DFT results

GeSi$_{3}$ (space group P-4m2, no. 115) (+1.2% equibiaxial strain in (110)) was studied in GFN1-xTB (tight binding) (remark: doubtful: the gap is so narrow that the bands may be crossed or inverted), where its calculated energy gap equals 0.09 eV.